1. ordered Hf<sub>0.5</sub>Zr<sub>0.5</sub>O<sub>2</sub> (Pc), Sr<sub>Hf</sub>-Sr<sub>Hf</sub> pair, polar orthorhombic phase, Hf and Zr in alternate (001) planes, charge -1, spin 1/2, about C1 symmetry, nucleus: Sr with 8 O at 2.22 to 2.70 Å, part of the defect, 2.28 Å from the atom with the most spin: HSE06 (remark: this charge is never the stable one; the isotropic part lacks core polarization) ⁸⁷Sr hyperfine principal value A<sub>1</sub> (ordered by increasing magnitude) -13.9 MHz, principal HFCC A(⁸⁷Sr), intermediate in magnitude -14.0 MHz, largest-magnitude principal value of the ⁸⁷Sr hyperfine tensor -38.2 MHz